Crystal	System	Theory	Remark	⟨ICOHP⟩ of intact Rh–Rh back bonds, before modification, surface Rh sites taking up 2 added Br [eV]	Bond-averaged ICOHP for intact back bonds from surface Rh with 2 added Br to neighboring Rh, after modification [eV]
initially clean Rh(100) after adsorption of 10.5 Br atoms per nm²	A = 1.15 nm² per surface cell	r2SCAN+rVV10	a rebuilt layer, which a real surface needn't reach; from a provisional projection; its electronic state is in doubt; r2SCAN+rVV10's magnetism here may be an artefact	-1.33	-1.21